Computed values

ordered Ca0.5Sr0.5SnO3 in Amm2 by PBEsol (remark: doubtful) => hole mass (harmonic mean over directions) 1.497 m_e
Cd7S5Se2 in I-4m2 by PBEsol => hole mass (harmonic mean over directions) 0.242 m_e
V2O5 in Cm by PBE (remark: doubtful) => hole mass (harmonic mean over directions) 1.813 m_e
PbZnSSe in P63mc, on the lattice of PbCdSSe by r2SCAN => hole mass (harmonic mean over directions) 0.628 m_e
La3YO6 in P3m1, +1% biaxial strain in the (0001) plane, other dimensions held by PBE (remark: doubtful) => hole mass (harmonic mean over directions) 3.448 m_e
stannite CuZn2GaS4, uniaxially strained by +2% along [001] by PBE+D3(BJ) => hole mass (harmonic mean over directions) 0.434 m_e
BaSrSnTiO6 in Pmm2 by PBE (remark: doubtful) => hole mass (harmonic mean over directions) 1.148 m_e
MgZnHgTe3 in Imm2, -1% biaxial strain in the (001) plane by PBEsol => hole mass (harmonic mean over directions) 0.178 m_e, energy relative to the unstrained cell 0.984 meV/atom, mean in-plane stress, positive in tension -0.465 GPa
Pb6OSe5 in C2/m by r2SCAN => hole mass (harmonic mean over directions) 0.179 m_e
β-bismuth monoiodide, uniaxially strained by +1.5% along [100] by r²SCAN+D3(BJ) (remark: doubtful) => hole mass (harmonic mean over directions) 0.792 m_e
SiO2 (silica) in P6222, (10-10) biaxial strain, ε = -3% by GLLB-SC (remark: doubtful) => hole mass (harmonic mean over directions) 3.795 m_e
Al2TaPO8 in P2 by PBEsol => hole mass (harmonic mean over directions) 1.761 m_e
Al5NP4 in Imm2, uniaxially strained by +1.6% along [010] by PBE+D3 => hole mass (harmonic mean over directions) 0.437 m_e, energy relative to the unstrained cell 2.088 meV/atom, uniaxial stress, positive in tension 2.270 GPa
GeBiSbS4 in Cm by rev-vdW-DF2 (remark: doubtful: the gap is so narrow that the bands may be inverted) => hole mass (harmonic mean over directions) 0.577 m_e
Sr2ScNbO6 in Amm2 by WC (remark: doubtful) => hole mass (harmonic mean over directions) 1.429 m_e
ordered Hf0.5Zr0.5GeO4 in I-4, (001) biaxial strain, ε = +3% by PBE (remark: doubtful) => hole mass (harmonic mean over directions) 0.943 m_e, energy relative to the unstrained cell 24.44 meV/atom